Calculated properties

crystal & symmetry & functional & result \\
\hline
Ta$_6$MnFe$_5$ & Immm & DFT (r2SCAN) & log moment slope with log volume 2.75; hydrostatic bulk modulus 219 GPa \\
CaMoN$_3$ & C2/m & DFT (r2SCAN) & elastic constant (C46) 22.3 GPa \\
Sr6PS2Br3 & C2/m & r2SCAN+rVV10 & width of hyperbolic range 0.00 eV; mean interband ε2 from 800 to 2500 nm 0.72 \\
RhPtBi$_4$ & P2$_1$/c & r2SCAN+rVV10 & electrons per atom (filled shells, Rh 4d) 8.5; band centre from the Fermi level (filled shells, Rh 4d) -2.20 eV; electrons per atom (filled shells, Pt 5d) 9.0; band centre from the Fermi level (filled shells, Pt 5d) -3.31 eV; electrons per atom (filled shells, Bi 6s) 1.8; band centre from the Fermi level (filled shells, Bi 6s) -10.84 eV \\